First-principles data

compound	space group	system	method	remark	result
AuGa	Pnma	r2SCAN structure, axes b < a < c	PBEsol + Boltzmann transport with a constant mean free path	the same calculation in r2SCAN missed its lab check; so anisotropic that a polycrystal's value can lie far from the mean	ordinary Hall effect (OHE) coefficient in a weak a-axis magnetic field at 295 K (negative for electrons) 0.665 ×10⁻¹⁰ m³/C; ordinary low-field Hall coefficient RH for B ∥ b at 295 K (negative for electrons) -0.585 ×10⁻¹⁰ m³/C; RH (ordinary, B → 0, B ∥ c, T = 295 K, negative if electron-like) -0.321 ×10⁻¹⁰ m³/C; ordinary ⟨RH⟩ (295 K, B → 0, orientation average) -0.081 ×10⁻¹⁰ m³/C
solid Ga2(hmds)2(C7H17N2)2H2 (C7H17N2 has SMILES CN(C)CC(C)(C)C[NH-])	-	molecular crystal, space group P21/c, 2 formula units per primitive cell	rev-vdW-DF2	-	⟨Ga–N⟩ 1.979 Å; intermolecular d_min(H···H) 2.17 Å; shortest non-bonded C...H distance between molecules 2.88 Å; intermolecular d_min(C···C) 3.53 Å
amorphous InGaZnO4 of low density (5.24 g/cm³)	-	Zn atom (bonded to 4 O at 1.95 to 2.00 Å), defect-free, quenched sample 2	r2SCAN	such values missed their lab check; a learned potential made the glass	⁶⁷Zn quadrupole coupling constant (C_Q) -8.8 MHz; asymmetry parameter η of the electric field gradient tensor 0.54
AlIr	Pm-3m	(210) slab, outer planes as cut: Al/Ir/Al/Ir at depths of 0.0/0.7/1.3/2.0 Å	r2SCAN+rVV10//rev-vdW-DF2	not checked against measurements	vacuum work function 4.21 eV
a 4-atom Sn cluster on Ta(110)	-	lowest form found, unreacted with the surface	RPBE	the same calculation in r2SCAN+rVV10 missed its lab check	binding energy per atom relative to isolated adatoms (positive = bound) 0.27 eV; E_detach (one atom to an isolated adatom) 0.48 eV; Eb = (E_slab + n E_atom − E_cluster/slab)/n 3.86 eV; fragmentation energy into adsorbed clusters of 2 and 2 atoms 0.53 eV
C segregated to the Σ3 (111)[1-10] symmetric tilt GB in body-centred cubic W	-	boundary loaded with 1.44 solute atoms per nm²	RPBE	the same calculation in r2SCAN missed its lab check	segregation energy at the most stable site, relative to the most stable site in bulk W (negative = bound) -2.89 eV
3-hexyne adsorbed on amorphous Si2N2O with 1.7 NH2, 3.4 OH and 3.4 NH per nm²	-	molecularly adsorbed at 0.85 per nm²	HSE06-D3//r2SCAN+rVV10	not checked against measurements; one small patch, and a learned potential made the glass; the surface is metastable, as it has a lower form	E_slab+ads − E_slab − E_ads,free -0.79 eV
amorphous mixed oxide of indium, gallium and zinc in the atomic proportions 4:1:1	-	In atom (neighbours O at 2.13, 2.13, 2.18, 2.21 and 2.23 Å; H at 1.86 Å; nearest metal Ga at 3.13 Å; 1.86 Å from the defect) at an O vacancy holding one H (charge -1; as H on metal; the missing O was bonded to 3 In and 1 Ga; nearest metals In at 1.6 Å, In at 1.7 Å, In at 2.5 Å, In at 3.3 Å and In at 3.4 Å)	LAK on r2SCAN geometries	such values missed their lab check, which had only other elements; a learned potential made the glass; it may ionize in a larger cell; metals trap two of the electrons, and in HSE06 such forms are almost never as stable as charge +1; the sign means little, as η is near 1	¹¹⁵In nuclear quadrupole coupling constant (C_Q) -115 MHz; asymmetry parameter η of the electric field gradient tensor 0.90